When the gas-phase reaction ZnMe2(NCMe) → ZnMe2 + MeCN (NCMe: acetonitrile) is calculated with CCSD(T)//PBE0-D3(BJ) (remark: not checked against measurements; a ligand is only loosely held), the bond-breaking enthalpy at 298 K is 15.0 kJ mol⁻¹.
We ran r²SCAN+rVV10//rev-vdW-DF2 on decomposition of adsorbed CCO to adsorbed CO and adsorbed atomic carbon on the Ir(111) surface (remark: not checked against measurements) and found that its reaction energy relative to isolated adsorbed species, without coadsorbate interactions is -0.99 eV.
When Cu_i-C_Si in low quartz (SiO2) (charge +2, spin 1/2, about C1 symmetry, nucleus: O with 1 Si at 1.61 Å and 1 Cu at 1.80 Å, 1.8 Å from the atom with the most spin) is calculated with r²SCAN on HSE06 geometries (remark: in a test radical the isotropic part was over 25% off the all-electron value), the ¹⁷O isotropic hyperfine coupling constant is -18.1 MHz and the ¹⁷O anisotropic HFCC A_aniso (A∥ = A_iso + 2A_aniso) is -26.5 MHz.
When the reaction Co(CH3)* + Cl* + CH4(g) → Co(CH3)2* + HCl(g) at a top Co atom (originally bonded to 5 Cl) on (10-14) CoCl2 surface (periodic surface cell, 1.49 nm² in area) is calculated with rev-vdW-DF2//r²SCAN+rVV10 (remark: not checked against measurements; another spin state is close in energy; its electronic state is in doubt), the ΔE_uptake of the ligand is 0.89 eV.